BaHgTe2 in Pnma, no. 62
functional: r2SCAN+rVV10
compression modulus: 28 GPa

ThRu3B2 in P6/mmm, no. 191
functional: DFT (r2SCAN)
compression modulus: 243 GPa